Simulation summary

1. melt-quenched amorphous InGaZnO$_4$ (quench rate 3 K/ps), In atom (bonded to 6 O; 2.64 Å from the defect) at interstitial H (charge -1; as a hydroxyl; nearest metals Ga at 2.4 Å, Ga at 2.4 Å, In at 2.6 Å, In at 2.7 Å and In at 2.9 Å): r2SCAN (remark: not checked against measurements; a learned potential made the glass; metals trap two of the electrons, and in HSE06 such forms are almost never as stable as charge +1; without the cell's charged background, about 0.2 eV higher per unit of positive charge; with the core hole its sign may differ) initial-state In 1s binding energy relative to the average for indium in the defect-free film -0.29 eV, In 1s binding energy shift in the initial-state approximation, relative to the same atom without the defect 0.20 eV